PBE+D3(BJ) predicts that BiSb3SeTe5 in R3m (+2% biaxial strain in the (0001) plane) has an energy relative to the unstrained cell of 5.296 meV/atom and a mean in-plane stress, positive in tension of 1.345 GPa. DFT-LDA gives SiSe2 in Ibam ((100) in-plane biaxial strain of +1.5%) an energy relative to the unstrained cell of 2.331 meV/atom and a mean in-plane stress, positive in tension of 0.928 GPa. DFT (PBEsol) predicts that CuAlC2O6 in R-3 ((0001) in-plane biaxial strain of -0.75%) has an energy relative to the unstrained cell of 0.935 meV/atom and a mean in-plane stress, positive in tension of -2.227 GPa. DFT (PBEsol) predicts that vanadium titanium silicide (VTiSi2) in Cmmm ([001] axis strained uniaxially by +3%) (remark: doubtful) has an energy relative to the unstrained cell of 5.532 meV/atom. PET-OMAD-S (machine-learned potential) predicts that W2MoSi6 in C222 (+0.8% uniaxial strain along [100]) has an energy relative to the unstrained cell of 0.894 meV/atom and a uniaxial stress, positive in tension of 2.687 GPa. MACE-MPA-0 (machine-learned potential) predicts that GeSi3 in Pm (-3% biaxial strain in the (001) plane) has an energy relative to the unstrained cell of 23.07 meV/atom and a mean in-plane stress, positive in tension of -6.064 GPa. RPBE gives zirconium titanium hydride (ZrTiH4) in C2/m ((001) in-plane biaxial strain of -3%) (remark: doubtful: it includes the strain energy of another functional's geometry) an energy relative to the unstrained cell of 7.331 meV/atom. Stillinger-Weber (force field) predicts that Cd2STe in P3m1 ([11-20] axis strained uniaxially by +1%) has an energy relative to the unstrained cell of 0.588 meV/atom and a uniaxial stress, positive in tension of 0.635 GPa. DFT (PBEsol) predicts that CsTlTiF6 in P3m1 (-3% uniaxial strain along [11-20]) has an energy relative to the unstrained cell of 1.576 meV/atom and a uniaxial stress, positive in tension of -0.856 GPa. SevenNet-l3i5 (machine-learned potential) gives the Fe-Co-Au compound Fe2CoAu in P4/mmm (-4.5% biaxial strain in (110), no Poisson relaxation) (remark: doubtful: it relaxed to a cell whose proportions differ from the given one's by over 8%) an energy relative to the unstrained cell of 76.06 meV/atom and a mean in-plane stress, positive in tension of -21.26 GPa. PET-OMAD-S (machine-learned potential) gives YScInN3 in I4mm (-1% biaxial strain in the (100) plane) an energy relative to the unstrained cell of 3.043 meV/atom and a mean in-plane stress, positive in tension of -3.800 GPa. PBE+D4 gives Cu2InGaO4 in P-3m1 (-1.2% biaxial strain in the (0001) plane) an energy relative to the unstrained cell of 2.752 meV/atom and a mean in-plane stress, positive in tension of -2.663 GPa. Stillinger-Weber (force field) predicts that Cd4S3Se in Cm (-1.5% biaxial strain in the (001) plane) has an energy relative to the unstrained cell of 4.476 meV/atom and a mean in-plane stress, positive in tension of -1.913 GPa. SevenNet-0 (machine-learned potential) predicts that molybdenum tin sulfide (Mo6SnS8) in R-3 (+1.6% biaxial strain in (10-10), no Poisson relaxation) has an energy relative to the unstrained cell of 4.105 meV/atom and a mean in-plane stress, positive in tension of 2.050 GPa. CHGNet 0.3.0 (machine-learned potential) predicts that the Co-Pt-Al compound CoPtAl2 in P4/mmm ((001) in-plane biaxial strain of +2%) has an energy relative to the unstrained cell of 4.458 meV/atom and a mean in-plane stress, positive in tension of 2.685 GPa. GFN1-xTB (tight binding) gives Sn2Ge3Si7 in Cm (+3% uniaxial deformation along [001], cell otherwise fixed) an energy relative to the unstrained cell of 8.861 meV/atom and a uniaxial stress, positive in tension of 3.775 GPa.